DFT results

r2SCAN+rVV10 predicts that HfCl4 adsorbed on a full inhibitor layer of 1,2,4-triazole (bound by triazole + NH2* → C2H2N3* + NH3; 3.4 per nm²), less one molecule per cell, on non-crystalline Si3N4 with 4.3 surface NH2 and 4.3 surface NH per square nanometer (1.16 nm² supercell) (remark: one patch of a glass that a learned potential made; the slab has a lower form) has a nearest-neighbour distance from the molecule's Hf to inhibitor N of 2.36 angstrom, a height of the precursor Hf atom above the topmost heavy atom of the undisturbed layer of 0.4 angstrom and a net Bader charge on the adsorbed molecule of -0.11 e.